monoclinic ZrO2 (space group P21/c), Ge on Zr's site next to a vacancy of O, charge +1, spin 1/2, on the O site with 3 Zr at a mean 2.09 Å, about C1 symmetry, nucleus: O with 1 Ge at 1.96 Å and 2 Zr at 2.09 to 2.11 Å, 1.96 Å from the atom with the most spin by HSE06 (remark: this charge is never the stable one) → local p-channel spin population (PAW-sphere projection) 0.087 electrons
monoclinic HfO2 (space group P21/c), Sn on Hf's site next to Y on Hf's site, charge +1, spin 1, about C1 symmetry, nucleus: O with 3 Hf at 2.15 to 2.20 Å and 1 O at 2.25 Å, 4.55 Å from the atom with the most spin by HSE06 → local p-channel spin population (PAW-sphere projection) 0.514 electrons
ordered Hf0.5Zr0.5O2 (space group No. 7), Mg–N complex (Mg_Hf–N_O), polar orthorhombic phase, Hf and Zr in alternate (001) planes, charge +2, spin 1/2, on the O site with 2 Hf and 1 Zr at a mean 2.11 Å, about C1 symmetry, nucleus: N with 2 O at 1.34 to 1.36 Å, 1 Mg at 2.30 Å and 1 Hf at 2.31 Å, part of the defect and with the most spin by HSE06 → local p-channel spin population (PAW-sphere projection) 0.433 electrons
alpha-alumina (space group No. 167), Ga–Mg complex (Ga_Al–Mg_Al), charge +2, spin 3/2, about C1 symmetry, nucleus: O with 3 Al at 1.90 to 2.00 Å, with the most spin by HSE06 → local p-channel spin population (PAW-sphere projection) 0.659 electrons